DFT results

formula, system, functional, remark, ⁷⁵As hyperfine principal component A_1 (ordered by increasing magnitude) [MHz], intermediate-magnitude principal value of the ⁷⁵As hyperfine tensor [MHz], ⁷⁵As A-tensor principal value A_3 (ordered by increasing magnitude) [MHz]
zinc-blende GaAs, "Ga monovacancy (VGa), charge -1, spin 1, about C3v symmetry, nucleus: As with 3 Ga at 2.43 Å, 3.63 Å from the atom with the most spin", HSE06, "probably depends on the cell's size; rough, as it's sensitive to the k-mesh; the isotropic part lacks core polarization; in a test radical the isotropic part was over 25% off the all-electron value", -8.64, -8.64, -11.8